B2GP-PLYP-D3(BJ)//ωB97X-D3(BJ) gives the CuCl + F⁻ channel of DEA to gaseous CuFCl (remark: not checked against measurements) a thermodynamic threshold (T = 0 K) of -0.52 eV.